The reaction Al(iBu)3 → Al(iBu)2* + iBu* (Al(iBu)3 = triisobutylaluminium) on clean Cu(111) (1.48 nm² periodic slab model) was studied in r2SCAN+rVV10, where its dTS(Al–C) of the bond cleaved in the reaction equals 3.03 Å and its lower bound on the magnitude of the imaginary vibrational frequency at the transition state equals 84 cm^-1. Within optB88-vdW//r2SCAN+rVV10, the reaction O-H* + Ru(EtCp)(dmpd) → O-Ru(EtCp)* + Hdmpd (Ru(EtCp)(dmpd) = (2,4-dimethylpentadienyl)(ethylcyclopentadienyl)ruthenium) at a full inhibitor layer of bis(dimethylamino)dimethylsilane (bound by SiMe2(NMe2)2 + H* → SiC4H12N* + C2H7N; 0.7 per nm²) on methylated a-SiO₂ slab modeling SiOCH, bearing 2.8 Si-CH₃ groups and 1.4 OH groups per nm² (1.45 nm² periodic slab model) (remark: not checked against measurements; a spectator ligand has slipped on or left its metal; one patch of a glass that a learned potential made; the slab may have a lower form; the top may be a constrained point on the way into the layer) is found to have a transition-state energy relative to the separated reactants of 0.68 eV and a change in transition-state energy due to the inhibitor (inhibited − uninhibited, most favorable site on each) of 0.56 eV. The reaction O-H* + Hf(NO3)4 → O-Hf(NO3)3* + HNO3 at a full inhibitor layer of aniline (bound by aniline + OH* → C6H6N* + H2O; 4.2 per nm²) on amorphous HfO₂ with 6.7×10¹⁴ OH/cm² (1.19 nm² periodic slab model) was studied in r2SCAN+rVV10 (remark: not checked against measurements; a surface atom is drawn up, over an unknown barrier; one patch of a glass that a learned potential made), where its ΔE_rxn (separated reactants → separated products) equals 2.21 eV. The reaction RuO4 → RuO3* + O* at a full inhibitor layer of benzaldehyde (bound by benzaldehyde → benzaldehyde*; 2.2 per nm²), less one molecule per cell, on pristine (100) surface of TiN (1.78 nm² surface unit cell, gas-phase pressure of 10 Pa) was studied in transition-state theory on r2SCAN+rVV10 (remark: not checked against measurements; from a constrained structure, not a true saddle; its electronic state is in doubt; with estimated vibrations), where its base-10 logarithm of the reactive sticking coefficient, 250 °C equals 0.0. WOCl4 adsorbed on a full inhibitor layer of butanethiol (bound by BuSH → C4H9S* + ½ H2; 6.1 per nm²), less one molecule per cell, on clean W(110) (1.48 nm² periodic slab model) was studied in transition-state theory on rev-vdW-DF2//r2SCAN+rVV10 (remark: not checked against measurements; it binds more strongly between the inhibitors; the adsorbed precursor is ionized, so this holds only at about one per cell; the reference layer relaxed to a lower form; with estimated vibrations), where its Arrhenius activation energy of molecular desorption at 400 °C equals 1.32 eV, its log10(k_des/s⁻¹) for molecular desorption at 250 °C equals 4.0, its log10(k_des/s⁻¹) for molecular desorption at 400 °C equals 6.8 and its log10(k_des/s⁻¹) for molecular desorption at 550 °C equals 8.6. Within optB88-vdW//r2SCAN+rVV10, bis(ethylcyclopentadienyl)ruthenium adsorbed on a full inhibitor layer of 1,3-diisopropylimidazol-2-ylidene (bound by IiPr → C9H15N2* + ½ H2; 1.9 per nm²), less one molecule per cell, on bare Ru(0001) (1.57 nm² cell) (remark: not checked against measurements) is found to have a molecular E_ads, negative for exothermic adsorption of -0.76 eV. Within transition-state theory on r2SCAN+rVV10, the reaction Mo(CO)6 → Mo(CO)5* + CO* at a full inhibitor layer of octylphosphonic acid (bound by OctPO3H2 → PC8H18O3* + ½ H2; 5.9 per nm²), less one molecule per cell, on bare Mo(110) (1.54 nm² cell, gas at 10 Pa) (remark: not checked against measurements; from a constrained structure, not a true saddle; other bonds change too; the final products' energy is unknown; the inhibitors move aside, over an unknown barrier; the reference layer relaxed to a lower form; the top may be a constrained point on the way into the layer; with estimated vibrations) is found to have a log10 of the net rate per site in s⁻¹ at 150 °C, ignoring competing reactions of -41.8, a log10 of the net rate per site in s⁻¹ at 250 °C, ignoring competing reactions of -34.5 and a log10 of the net rate per site in s⁻¹ at 350 °C, ignoring competing reactions of -29.5.